Calculated properties

We ran r²SCAN+rVV10 on C12H14N2O7S (P-1) and found that its hole effective mass along the a axis is 1.1 m_e. We ran r²SCAN+rVV10 on GdI3 (C2/m) and found that its effective mass of holes at 13° to the ab-plane normal is 0.67 m_e, its hole effective mass at 13° from the a axis is 2.1 m_e and its b-axis hole mass mh,b is 4.6 m_e. We ran r²SCAN+rVV10 on K2ZnSbH (P2_1/m) and found that its b-axis hole mass mh,b is 0.38 m_e and its mh* (∥ c) is 2.4 m_e. When K2Cm2Ti3O10 (I4/mmm) is calculated with DFT-r2SCAN, the basal-plane hole effective mass is 3.4 m_e. We ran DFT-r2SCAN on K2NiIO6 (C2/m) and found that its b-axis hole mass mh,b is 29 m_e. We ran r²SCAN+rVV10 on Cd(OH)Br (P6_3mc) and found that its basal-plane hole effective mass is 1.8 m_e and its mh* (∥ c) is 24 m_e. When DyCrTeO6 (P-31c) is calculated with r²SCAN+U, the basal-plane hole effective mass is 4.1 m_e and the mh* (∥ c) is 5.8 m_e. When BPN3H9 (P2_1/c) is calculated with r²SCAN+rVV10, the m* of holes at 2° from the c-axis is 1.5 m_e, the b-axis hole mass mh,b is 4.8 m_e and the hole mass 2° off the bc-plane normal is 32 m_e.